Simulation summary

We ran optB86b-vdW on a 3-layer stack of α-In2Se3-type Ga2Se3 (fourfold side down) in AbBcA BaAcB AbBcA stacking (sites lettered from the bottom, anions in capitals) (remark: not checked against measurements; rough, as the gap is nearly or fully closed) and found that its site-averaged electrostatic potential difference φ_2 − φ_1 (layers indexed bottom to top) is -566.1 mV and its site-averaged electrostatic potential difference φ_3 − φ_2 (layers indexed bottom to top) is -508.8 mV.

When 4 layers of GaS stacked AbbA CaaC AbbA BccB (anion sites in capitals) (sites lettered from the bottom, anions in capitals) is calculated with HSE06 on r2SCAN+rVV10 geometries (remark: not checked against measurements), the site-averaged electrostatic potential difference φ_2 − φ_1 (layers indexed bottom to top) is 14.3 mV, the site-averaged electrostatic potential difference φ_3 − φ_2 (layers indexed bottom to top) is -7.2 mV and the site-averaged electrostatic potential difference φ_4 − φ_3 (layers indexed bottom to top) is -14.2 mV.